At the ωB97X-D3(BJ) level, the prereaction complex for the ligand exchange Sn(CH3)Cl3(g) + Al(CH3)3(g) → Sn(CH3)2Cl2(g) + Al(CH3)2Cl(g) (singlet spin state) shows a Sn–Cl distance (bond broken in the reaction) of 2.34 angstrom, a Mayer bond index of the Sn-Cl bond that the reaction cleaves of 0.83, an Al–C distance (bond broken in the reaction) of 1.97 angstrom, a Mayer bond index of the Al-C bond that the reaction cleaves of 1.02, a Sn–C distance (bond formed in the reaction) of 3.44 angstrom and a Mayer bond order of the new Sn–C bond made by the reaction of 0.05.
At the ωB97X-D3(BJ) level, the transition state of the gas-phase protolysis SnCl4 + HBr → SnBrCl3 + HCl (singlet path) shows a d(Sn–Cl) of the breaking bond of 2.51 angstrom, a bond order (Mayer) of the Sn–Cl bond undergoing cleavage of 0.62, a d(H–Br) of the breaking bond of 1.73 angstrom, a bond order (Mayer) of the H–Br bond undergoing cleavage of 0.42, a forming Sn–Br bond length of 2.69 angstrom and a forming-bond Sn-Br Mayer BO of 0.64.
According to ωB97X-D3(BJ), the reactant complex of the gas-phase abstraction SnCl4 + SiCl3 → SnCl3 + SiCl4 (doublet) has a Sn–Cl distance (bond broken in the reaction) of 2.28 angstrom, a Mayer bond index of the Sn-Cl bond that the reaction cleaves of 1.03, a Si–Cl distance (bond formed in the reaction) of 3.47 angstrom and a Mayer bond order of the new Si–Cl bond made by the reaction of 0.03.
At the ωB97X-D3(BJ) level, the transition state of the gas-phase protolysis SnCl2 + PH3 → Sn(PH2)Cl + HCl (singlet path) shows a d(Sn–Cl) of the breaking bond of 2.74 angstrom, a bond order (Mayer) of the Sn–Cl bond undergoing cleavage of 0.43, a d(H–P) of the breaking bond of 1.81 angstrom, a bond order (Mayer) of the H–P bond undergoing cleavage of 0.37, a forming Sn–P bond length of 2.58 angstrom and a forming-bond Sn-P Mayer BO of 0.81.
At the ωB97X-D3(BJ) level, the bimolecular gas-phase insertion step SiHCl + SnCl4 → Sn(SiHCl2)Cl3 shows a r_Sn–Cl (broken bond, product geometry) of 3.67 angstrom, a MBO of the broken Sn–Cl bond in the product of 0.03, a length of the newly formed Sn–Si bond in the product of 2.53 angstrom, a Mayer bond order of the new Sn-Si bond in the product of 0.84, a length of the newly formed Si–Cl bond in the product of 2.03 angstrom and a Mayer bond order of the new Si-Cl bond in the product of 1.22.